Calculated properties

1. molybdenum (Mo) (space group Im-3m), B_i-F_Mo defect pair (F off-center), supercell: 108 sites, separation: 2.26 Å, shared host neighbors: none, Mo neighbors: 5 for B, 5 for F: PBEsol on rescaled r2SCAN geometries (remark: not checked against measurements; may include binding to the vacancy beside F; the interaction reaches far, so further shells and periodic images may matter) binding energy (positive for attraction) 2.013 eV
2. nickel monosilicide (NiSi) (space group Pnma), Pt-O complex (substitutional Pt and off-center substitutional O on two Ni sites), structure type: MnP, supercell size: 96 sites: RPBE on rescaled r2SCAN geometries (remark: not checked against measurements; may include binding to the vacancy beside O; the interaction reaches far, so further shells and periodic images may matter) binding energy (most stable structure identified, positive for attraction and negative for repulsion) 0.126 eV